First-principles data

Pt-In compound Pt2In3, (0001) slab, thickness ≈ 11 Å, Sn substituted for the outermost In | GGA-PBEsol | workfunction 4.32 eV
ScRhPtSn in I-4m2, (100) surface, 6.3 Å film | HSE06 (remark: doubtful: it includes the strain energy of another functional's geometry) | specific surface energy 1.54 J/m²
calcium iridium nickel phosphide (CaIrNiP2) in I-4m2, (100) facet, 3.9 Å slab | HSE06 | calculated band gap 0.00 eV
Pd4Au3Al in I4/mmm, (100) surface, 10.2 Å film | r²SCAN+D3(BJ) (remark: doubtful: it includes the strain energy of another functional's geometry) | specific surface energy 1.81 J/m²
magnesium zirconium titanium oxide (MgZrTiO5) in C2/m, (001) facet, 10.2 Å slab | HSE06 | EA 3.12 eV
AgSbSe3 in C2/m | r²SCAN+SOC | density of states within about 0.2 eV of the Fermi energy 0.514 states/eV per atom
Zn8S4Se3Te in Pmm2, neutral sulfur on the selenium site (site 2 of 2), 32-atom host supercell, chemical potentials taken from the elemental phases | MS-B86bl (remark: doubtful: it includes the strain energy of another functional's geometry) | E_f -0.19 eV
La-Sc-Ga compound LaSc2Ga4 in Immm, (100) facet, 8.1 Å slab | r²SCAN | specific surface energy 1.37 J/m²
hafnium germanide (Hf2Ge) in I4/mcm, (101) facet, 4.1 Å slab | r²SCAN | mean nearest-neighbor separation 2.768 Å | separation of the film's two opposite outermost atomic planes 2.533 Å | smallest interatomic separation 2.754 Å
lithium magnesium cobalt fluoride (Li2MgCoF6) in R3 | PBEsol+SOC | net spin moment 0.30 μ_B/atom
BaPtSnGe2 in I4mm, neutral Ge-on-Pt antisite, 25-atom cell, from the pure elements | HSE06 (remark: doubtful: it includes the strain energy of another functional's geometry) | E_f 2.12 eV
Li-Nb-Ir-Al compound LiNbIrAl in F-43m, (110) facet, 6.5 Å slab | vdW-DF3-opt2 | workfunction 3.86 eV
PBr5 in Pbcm, (010) facet, 8.8 Å slab | HSE06 | IP 6.76 eV
cobalt aluminum silicide (Co3Al3Si) in R-3m, substitutional arsenic impurity at the silicon site, substitution level 1/4 | GGA-PBEsol | density of states within about 0.4 eV of the Fermi energy 0.588 states/eV per atom | degree of spin polarisation around EF -1.95 % | largest atomic spin magnetic moment 0.266 μB
YCoGe2 in Cmcm, (100) surface, 8.2 Å film | LDA | workfunction 3.80 eV
Cd2ZnSeTe2 in Cmc2_1, (010) facet, 3.8 Å slab | sX-LDA | IP 6.09 eV
calcium lanthanum indium sulfide (Ca2LaInS4) in P2/m | r²SCAN | S–neighbour distance averaged over the 6 closest atoms 2.952 Å
Y-Zn-Ga compound YZnGa3 in I4mm, (100) facet, 6.2 Å slab | LDA (remark: doubtful: it includes the strain energy of another functional's geometry) | specific surface energy 1.14 J/m²
MgGa in P-1 | MS1 | density of states within about 0.4 eV of the Fermi energy 0.316 states/eV per atom
Al2GaPAs2 in Imm2 | MACE-MPA-0 (machine-learned potential) | mean atomic volume 22.5 Å³/atom
gallium aluminum antimonide (GaAlSb2) in C222, substitutional silicon impurity at the antimony site, substitution level 1/16 | LDA (remark: doubtful: it includes the strain energy of another functional's geometry) | ΔE_sub 0.51 eV
Hf3In4 in P4/mbm, Nb substituting for Hf (10-fold site), 1 in 12 | GGA-PBEsol | density of states within about 0.4 eV of the Fermi energy 0.716 states/eV per atom
Ti2IrPtCu2Al2 in P-4m2 | HISS | density of states within about 0.4 eV of the Fermi energy 0.409 states/eV per atom
Ti-Al compound Ti3Al in I4/mmm | HSE06 | calculated band gap 0.00 eV [experiment: Ti3Al (P63/mmc): band gap = 0 eV (metallic, no gap)]
Ni6Zn2Ge, (10-10) film, about 12 Å thick (on the ordered crystal's own axes), with Pt for the outermost Ni | AM05 | workfunction 4.96 eV
In3Ga3P2As4 in C222 | r²SCAN | average electron effective mass 0.05 m₀
zirconium cobalt silicide (ZrCoSi) in P4/nmm, (100) facet, 9.3 Å slab | LDA | workfunction 4.10 eV
LuNbSi in P4/nmm | r²SCAN | mean atomic volume 19.7 Å³/atom
K2NiF4-type Ca2SiO4 in I4/mmm, (001) surface, 5.8 Å film | rigid-ion Morse (force field) | specific surface energy 0.98 J/m²
CsFeS2O8 in P-3 | LDA (remark: not the ground state; doubtful: it includes the strain energy of another functional's geometry) | formation energy per atom -1.78 eV per atom
L-Mg2NF, (001) facet, 7.5 Å slab | WC (remark: doubtful: it includes the strain energy of another functional's geometry) | specific surface energy 0.90 J/m²
CsAgTeS3 in P2_1/c, (001) facet, 12.2 Å slab | HISS+SOC | calculated minimum direct energy gap 0.579 eV